Computed values

* WGe2 (tungsten digermanide) (I4/mmm), (110)-oriented surface, 11.7-Å-thick slab: PBEsol work function Φ 4.4 eV
* Ga2Li3 (R-3m), (0001)-oriented surface, 4.6-Å-thick slab: r2SCAN (remark: doubtful) mean nearest-neighbour distance 2.571 angstrom, shortest interatomic distance 2.562 angstrom
* rock-salt SrS (Fm-3m), N substituting for S, 1 in 16: PBE total magnetization of the cell 1 Bohr magnetons
* Zn4Hg2Se5Te (P3m1), Tl_Hg (next to 4 Se), 25% Tl-doped: WC (remark: doubtful: the moment doesn't fit the electron count, so bands are partly filled on this k-mesh) computed energy gap between occupied and unoccupied states 0.000 eV